Calculated properties

| Compound | Symmetry | Functional | Density [g/cm³] | Energy above competing phases [meV/atom] | Cohesive energy [eV/atom] |
|---|---|---|---|---|---|
| C4H4I2 | P-1, triclinic | r2SCAN+rVV10 | 3.13 | 298 | 4.14 |
| calcium zirconium borate (CaZr(BO3)2) | R-3, rhombohedral | r2SCAN | 3.64 | 9 | 6.89 |